Simulation summary

- F-43m InAs with [Sc_In] = 1.1×10²¹ cm⁻³ (6.25% of In sites), periodic dopant array, charge state q = 0, cell fixed to the undoped r2SCAN+rVV10 lattice, no SOC: HSE06 on r²SCAN geometries (remark: not checked against measurements) mean energy of the third-lowest Sc d level in the conduction band (above the valence band edge) 3.91 eV, bottom of the third-lowest Sc d level in the conduction band (above the valence band edge) 3.86 eV, top of the third-lowest Sc d level in the conduction band (above the valence band edge) 3.96 eV, filling of the third-lowest Sc d level in the conduction band 0.0 %, share on Sc of the third-lowest Sc d level in the conduction band 45 %